First-principles data

Pd₄Te₃SeI₈ (space group #8) by r²SCAN+D3(BJ) → alloy formation enthalpy from the P21/m parent compounds PdTeI₂ and PdSeI₂ -7.455 meV atom⁻¹